First-principles data

InGaZnO4 in the amorphous phase, O atom (bonded to 1 In and 2 Ga; 2.42 Å from the defect) at an O vacancy (charge +2; the missing O was bonded to 2 In and 1 Zn; nearest metals Zn at 2.1 Å, In at 2.2 Å, In at 2.4 Å, Ga at 3.1 Å and Ga at 3.4 Å) | LAK on r²SCAN geometries (remark: such values missed their lab check; a learned potential made the glass) | ¹⁷O quadrupolar coupling constant C_Q: 4.69 MHz